When an N atom (in C16H41HfN4; bonded to 2 C and Hf; N-C 1.46 to 1.47 Å, N-Hf 2.03 Å) of reacted Hf(NEt2)4 (turned into C16H41HfN4 (with H from the slab, on O)) on hydroxylated (-111) surface of monoclinic ZrO2 with 4.5 bridging OH groups per nm² (coverage 0.56 per nm²) is calculated with r2SCAN+rVV10 (remark: other products may be lower), the vertical offset Δz from the highest non-H atom of the pre-adsorption surface is 3.4 Å.

When a C atom (in C5HF6O2; bonded to 3 F and C; C-F 1.33 to 1.35 Å, C-C 1.54 Å) of reacted hexafluoroacetylacetone (enol) (split into C5HF6O2 (on Y) and H (on O)) on fluorinated (111) face of bixbyite-structured Y2O3 carrying 3.1 bridging fluorine atoms per square nanometer (coverage 0.52 per nm²) is calculated with r2SCAN+rVV10 (remark: other products may be lower), the vertical offset Δz from the highest non-H atom of the pre-adsorption surface is 2.7 Å.